bare Cu(111), band of the C-C stretch of CH bonded to two C (mixed with the C-C stretch of CH bonded to two C and Cu; the 2nd highest in wavenumber of 3 such; one mode per cell) at the reacting site after the step aniline → NHPh* + H* (aniline dissociates at a bond to H), 0.9 nm² cell by rev-vdW-DF2 (remark: the product may have lower forms) => ⟨d⟩ of the stretching bonds 1.401 Å